## Nb2CrFe3(10-10) (P6_3/mmc, hexagonal), film thickness 12.5 Å
GGA-PBEsol results
⟨d_NN⟩: 2.452 Å
height difference between the highest and lowest nuclei in the film: 11.05 Å
minimum atomic pair distance r_min: 2.278 Å

## La3PSe2 (C2/m), (010) surface, 6.4 Å film
r²SCAN results
⟨d_NN⟩: 2.965 Å
height difference between the highest and lowest nuclei in the film: 4.356 Å
minimum atomic pair distance r_min: 2.921 Å

## PtAg5, (10-10) thin film, ~13 Å thick ({11-20} of the parent hexagonal lattice), outermost Ag replaced by Cu
GGA-PBEsol results
⟨d_NN⟩: 2.610 Å
distance between the outermost atomic planes: 10.64 Å
shortest interatomic distance between a substituted site and the remainder of the film: 2.494 Å

## Pd8SbTe2, (100) thin film, slab thickness of about 7 Å, indexed in the ordered cell, Te atoms nearest the surface replaced with Se
GGA-PBEsol results
⟨d_NN⟩: 2.554 Å
distance between the outermost atomic planes: 5.266 Å
shortest interatomic distance between a substituted site and the remainder of the film: 2.430 Å